- beta-silicon nitride, H-O pair (H_{i}–O_{i}), charge 0, spin 1/2, about C1 symmetry, nucleus: N with 3 Si at 1.74 Å, 2.53 Å from the atom with the most spin: HSE06 (remark: this charge is never the stable one) l = 1 component of the spin population in the atom's PAW sphere 0.037 electrons